Computed values

LAK on r²SCAN geometries run on amorphous InGaZnO4, nearest metal to an H on metal at interstitial H (charge -1) (remark: such values missed their lab check; a learned potential made the glass; some sites aren't minima in HSE06; some sites include a lasting rearrangement of the glass; most sites probably have a lower form) finished: gallium-71 quadrupolar coupling magnitude C_Q averaged across 17 sites where the atom is gallium = 19.5 MHz, smallest absolute ⁷¹Ga NQCC (C_Q) across 17 sites where that atom is Ga = 6.7 MHz, magnitude of the strongest ⁷¹Ga NMR quadrupolar coupling C_Q among 17 such Ga sites = 37.0 MHz, standard deviation (1σ) of the magnitude of the ⁷¹Ga quadrupolar coupling constant C_Q over 17 sites where that atom is Ga = 9.4 MHz, size of the quadrupole coupling C_Q of ⁷¹Ga (mean over the 8 sites where it's bonded to 3 O and 1 H) = 19.5 MHz, size of the quadrupole coupling C_Q of ⁷¹Ga (mean over the 7 sites where it's bonded to 4 O and 1 H) = 22.6 MHz